First-principles data

transition-state theory on HSE06-D3(BJ)//r2SCAN+rVV10 (no better than guessing on published processes) gives the initial uptake of B2H6 with no inhibitor on Si0.5Ge0.5(100)-(2×1) surface with one H per dimer atom versus an amorphous SiO2 surface with 4.1 OH per nm² (10 Pa precursor partial pressure) (remark: r2SCAN+rVV10 missed its lab check on sticking probabilities; first steps on ideal surfaces, not a film's selectivity; one patch of a glass that a learned potential made; the slab has a lower form; this approach missed its lab check on selectivity; uptake on H-terminated SiGe may be too low) a log10 of the uptake rate on H-terminated SiGe over that on SiO2 (400 °C) of -2.1, a log10 of the uptake rate on H-terminated SiGe over that on SiO2 (500 °C) of -1.6 and a log10 of the uptake rate on H-terminated SiGe over that on SiO2 (600 °C) of -1.3.